At the r²SCAN level, KGe3As3 (Pnma) shows a G of 15 GPa and a modulus of elasticity of 36 GPa.
At the r²SCAN+rVV10 level, LiSn4Se5 (I4/m) shows a G of 25 GPa and a modulus of elasticity of 64 GPa.
At the r²SCAN level, monoclinic rubidium molybdate shows a G of 10 GPa and a modulus of elasticity of 27 GPa.
According to r²SCAN+rVV10, Fe12As5 (R32) has a G of 47 GPa and a modulus of elasticity of 125 GPa.
At the r²SCAN+U level, SrLaMnTaO6 (Pc) shows a G of 66 GPa and a modulus of elasticity of 172 GPa.
According to r²SCAN, Y4Ir7Ga6 (Im-3m) has a G of 76 GPa and a modulus of elasticity of 197 GPa.
At the r²SCAN level, Pd3Cu13 (P4/mmm) shows a G of 55 GPa and a modulus of elasticity of 148 GPa.
At the r²SCAN+U level, CuCdVO4 (Cmcm) shows a G of 36 GPa and a modulus of elasticity of 99 GPa.
At the r²SCAN level, Y4Ga2O (I4/mmm) shows a G of 52 GPa and a modulus of elasticity of 128 GPa.
At the r²SCAN level, ordered Sr0.25Ca0.75Si (Pmm2) shows a G of 38 GPa and a modulus of elasticity of 93 GPa.
According to r²SCAN+rVV10, RbSb2Se4 (P-1) has a G of 12 GPa and a modulus of elasticity of 30 GPa.
At the r²SCAN level, Y6MgNi2 (Immm) shows a G of 19 GPa and a modulus of elasticity of 52 GPa.